Calculated properties

PBEsol on HSE06 geometries gives a pair made of O-site F and O-site F in theta-aluminum(III) oxide (charge -1, spin 1/2, on the O site with 3 Al at a mean 1.83 Å and the O site with 3 Al at a mean 1.79 Å, about C1 symmetry, nucleus: Al with 5 O at 1.88 to 2.04 Å, 2.86 Å from the atom with the most spin) (remark: the isotropic part lacks core polarization) an isotropic ²⁷Al hyperfine coupling a of 549 MHz and an axial ²⁷Al hyperfine coupling b (A∥ = a + 2b) of 17.4 MHz. r2SCAN+rVV10 gives polar orthorhombic (Pca21) ZrO2 with Zn on 3.12% of the cation sites and compensating vacancies on 1.56% of the O sites (clamped to the polar phase's (111) plane at -2% biaxial strain, in its own lowest orientation, one quasi-random Zr31ZnO63 cell) (remark: not checked against measurements) a shortest edge of the pseudocubic cell of 5.028 Å, a middle edge of the pseudocubic cell of 5.061 Å and a longest edge of the pseudocubic cell of 5.222 Å. optB88-vdW on rev-vdW-DF2 geometries predicts that an ordered monolayer of the phosphonic acid C12H24F3O3P (R-PO(OH)2 → RPO3H* + ½ H2, R = 12,12,12-trifluorododecyl) on clean Al(111) single-crystal surface (packing density 3.63 molecules/nm², 1 per supercell) (remark: not checked against measurements; noisy by about 0.05 eV) has a work function of the uncoated surface of 4.23 eV. r²SCAN gives As on Al's site at the As core of the perfect 60° dislocation in AlAs in F-43m (Burgers vector 1/2⟨110⟩, line along ⟨110⟩, glide plane (111), core structure: glide set, with a 5/7 ring and a single period, one defect per 16.1 Å of line) (remark: not checked against measurements; includes the potential of a charged line, which depends on the cell) a transition level above the bulk valence band (+2/0, at the core) of 0.80 eV. r²SCAN gives the recoil ejection of SiO from the surface of β-Si3N4(10-10) surface, modified from bare by replacing 2 N with 3 O (3.0 nm⁻²) (kick away from the surface along its normal, on SiO as a whole incl. bridging ligands, 2 Si-N, 1 Si-O and 1 O-Si anchoring bonds, Si 0.88 Å below the topmost atom, 1.32 nm² cell, 0 K) (remark: not checked against measurements) a frozen-atom removal energy (to take neutral SiO far away with every atom frozen) of 13.86 eV. r2SCAN+rVV10 on rescaled PBEsol geometries predicts that the (0 1 -1 11) surface of Ti in P63/mmc (unreconstructed, vicinal to (0001)) (remark: not checked against measurements; run without spin, though a magnetic state lies lower) has a surface energy of 2.46 J/m2. optB88-vdW//rev-vdW-DF2 gives the reaction Ir(EtCp)(cod)* → Ir(cyclo[C(CHCH3)CHCHCHCH])(cod)* + H* on Ir(211) precovered with 7.7 O per nm² (1.82 nm² cell, cod: 1,5-cyclooctadiene) (remark: the same calculation in rev-vdW-DF2 missed its lab check on clean surfaces' barriers; the clean surface was searched harder than the layer; it binds differently on the clean surface) an energy of the transition state less that on the clean surface, both relative to the gas of 2.04 eV. r2SCAN on HSE06 geometries predicts that Sc on Al's site next to Zr on Al's site in wurtzite AlN in P63mc (charge -1, spin 1, about Cs symmetry, nucleus: N with 3 Al at 1.87 to 1.89 Å, 1 Sc at 2.13 Å and 1 Zr at 2.71 Å, 2.71 Å from the atom with the most spin) has a quadrupole coupling eQVzz/h of ¹⁴N of -1.21 MHz and a net spin on the atom (in its Voronoi cell) of 0.068 electrons. HISS predicts that O-site As in bixbyite diindium trioxide in Ia-3, no. 206 (spin-polarized, total moment 1 μB at charge state +4 and 0 μB at charge state +3) (remark: it has rearranged away from the named sites; one charge is never the lowest (negative U); such values missed their lab check) has an emission width at 0 K (electron capture at charge +4) of 0.41 eV. RPBE on r2SCAN geometries predicts that Hf-site Fe in hafnium(IV) carbide in Fm-3m, no. 225 (Δμi ≤ 0 and vacancy E_f ≥ 0 as the only bounds on the rich limits, no limits from other compounds) (remark: not checked against measurements) has a solution energy (Hf-rich, Fe from bulk Fe) of 3.91 eV and a solution energy (C-rich, Fe from bulk Fe) of 2.79 eV. r2SCAN+rVV10//rev-vdW-DF2 gives the reaction SiH2I2* → SiHI2* + H* on Si-terminated NbSi2(10-12) precovered with 7.8 CH3 per nm² (1.53 nm² cell) (remark: not checked against measurements; the surface itself rearranges; an adsorbed state may be short-lived; it may split as it lands; the layer rearranges into a higher form than its reference, and a lower one may exist; an adsorbate has partly split; may include a further rebuilding of the surface) a reaction energy (each species adsorbed separately) of -0.53 eV. DD-r2SCAN gives a pair made of Zn-site Cu and a Zn vacancy in zinc monoxide (spin-polarized, total moment 4 μB at charge state +1 and 3 μB at charge state 0) (remark: the spin is unsure; a lower electronic state was found; such values missed their lab check) an emission width at 0 K (electron capture at charge +1) of 0.43 eV.